Simulation summary

With r2SCAN+rVV10, we obtain for a-Zn₀.₇₆Sn₀.₂₄O₁.₂₄ (remark: a learned potential made the glass) a mass density ρm of 5.996 g/cm3, an elastic modulus (E) of 105.557 GPa, an average cation coordination number of 4.628, an average distance between bonded atoms of 2.013 angstrom and an E_form of -1.623 eV/atom.

Calculations on a-Te₇₆Ge₁₃Sb₁₁ with r2SCAN+rVV10 (remark: a learned potential made the glass) yield a mass density ρm of 5.649 g/cm3, an elastic modulus (E) of 21.219 GPa, an average coordination number of 2.548, an average distance between bonded atoms of 2.783 angstrom and an E_form of 0.060 eV/atom.